When C$_3$OZr$_4$ (Pm$\bar{3}$m, cubic) is calculated with DFT-PBEsol (remark: doubtful: the cell and its end members may not have kept one structure), the mixing enthalpy with respect to Fm$\bar{3}$m ZrC and Fm$\bar{3}$m ZrO is -116.5 meV per atom.
When Nb2CN (Pmma) is calculated with DFT-r2SCAN, the density of states N(E) averaged over approximately E$_F$ ± 0.2 eV is 0.453 states/eV per atom.
When InRuZr$_2$ (P4/mmm, tetragonal) (at p = 16 GPa) is calculated with DFT-r2SCAN, the volume change is -9.894 %.
When MoPdV$_2$ (P4/nmm, tetragonal) is calculated with MACE-MPA-0 (machine-learned potential), the elastic modulus C$_{44}$ is 47.98 GPa, the Poisson's ratio (Voigt–Reuss–Hill average) is 0.370, the polycrystalline longitudinal sound velocity is 5.858 km s⁻¹, the speed of sound (shear waves, polycrystal) is 2.664 km s⁻¹ and the Θ$_D$ (elastic) is 366.0 K.
When B35 FeGe (+3% biaxial (10$\bar{1}$0) strain at constant perpendicular cell length) is calculated with DFT-r2SCAN, the average nearest-neighbor distance is 2.530 Å, the shortest center-to-vertex distance in the Ge coordination polyhedron is 2.512 Å and the longest Ge bond length in the first coordination shell is 2.575 Å.
We ran DFT-HSE06 on MgSnZn (P6$_3$/mmc, hexagonal) (remark: doubtful) and found that its density of states N(E) averaged over approximately E$_F$ ± 0.2 eV is 0.381 states/eV per atom.
We ran rev-vdW-DF2 on BaYNi2Si2 (P4mm) and found that its heat of formation is -0.58 eV per atom.
We ran r2SCAN+rVV10 on half-Heusler AsHfRh (F$\bar{4}$3m, cubic) and found that its volume per atom is 18.2 Å^3/atom.